Simulation summary

We ran r2SCAN on tetragonal ScNbAl2 (P4/mmm) and found that its (ρλ)_max (worst transport axis) is 10.7 ×10⁻¹⁶ Ω m².
We ran r2SCAN on orthorhombic Ta3Mo2Cr (Cmmm) and found that its (ρλ)_max (worst transport axis) is 17.2 ×10⁻¹⁶ Ω m².
We ran r2SCAN+rVV10 on monoclinic C12H10CoN6O6 (P2_1/c) and found that its conduction-band effective mass is 3.30 m_0.
When SrGdCuTe2S (Cmcm) is calculated with r2SCAN+rVV10, the E(VB) − E(VB−1) in the spin channel of the valence-band maximum is 0.02 eV.
When monoclinic CuMg2V2O8 (P2_1/c) is calculated with r2SCAN, the convex hull distance ΔE_hull is 23 meV atom⁻¹, the atomization energy per atom is 5.48 eV per atom and the D_calc is 3.97 g/cm³.
We ran r2SCAN+rVV10 on tetragonal CaLa3Bi2 (P-4m2) and found that its electronic DOS at the Fermi energy is 0.52 per eV per atom.
When the 193Ir Mössbauer spectrum of tetragonal LaMnIrSi2 (I-4m2) is calculated with r2SCAN, the Ir Mössbauer shift δ (w.r.t. Ir metal) is 0.12 mm/s.
We ran r2SCAN+rVV10 on monoclinic FrNbOBr4 (C2) and found that its heat of formation is -1.7 eV per atom.